DFT results

Compound, System, Functional, Remark, Result
reaction Ru(EtCp)(dmpd)* → Ru(dmpd)* + (EtCp)* on Ru(10-15) precovered with 5.9 CO per nm², "1.69 nm² cell, dmpd: 2,4-dimethylpentadienyl", optB88-vdW//rev-vdW-DF2, the same calculation in rev-vdW-DF2 missed its lab check on clean surfaces' barriers; no saddle was found on the path, energy barrier of the proposed pathway from the adsorbed reactant 0.05 eV
acid hydrolysis of the Sn–O bond in the SnO2 cluster model Sn(OH)3-OSn(OH)3 by aqueous H3O⁺, "4 additional explicit water molecules, 1 M etchant, hydrolysis", r2SCAN-D4/SMD//B3LYP-D4, "this method missed its lab check; includes the metal's uptake of water; the metal may hold too few waters; forms with a further bridge, which can be much lower, were left out", "ΔG(separated reactants → reactant complex) at 25 °C -115.9 kJ/mol; Gibbs energy of the transition state relative to the separated reactants (Sn-O breaks and 2 H transfers, 25 °C) -75.5 kJ/mol; G_rel of the product complex (25 °C, reference: infinitely separated reactants) -102.3 kJ/mol"
H-terminated Si(100)-(2×1) (one H per dimer atom), "recoil ejection of SiH from the surface, group recoil of SiH at polar 50° from the outward normal, random open azimuth, Si of the group 1.39 Å below the topmost atom with 3 bonds to surface Si atoms, 1.18 nm² slab cell, 0 K", DFT-r2SCAN, Bader's method divides the host's own bonds unreliably, pre-kick Bader charge of the kicked Si 0.60 e; average Bader charge on the bonded Si neighbours prior to recoil 0.22 e
amorphous In-Ga-Zn oxide (In:Ga:Zn = 4:2:3), "O atom (bonded to 1 In, 1 Ga and 1 Zn; 3.23 Å from the defect) at an O vacancy with one H 3.7 Å away (charge -1; as H on metal; the missing O was bonded to 1 In, 1 Ga and 2 Zn; the metals nearest to the vacant site are Zn at 1.6 Å, In at 2.0 Å, In at 2.2 Å, Zn at 2.3 Å and Ga at 3.0 Å)", LAK on r2SCAN geometries, "such values missed their lab check; a learned potential made the glass; it may ionize in a larger cell; metals trap two of the electrons, and in HSE06 such forms are almost never as stable as charge +1", electric quadrupole coupling constant C_Q of the O-17 nucleus 5.47 MHz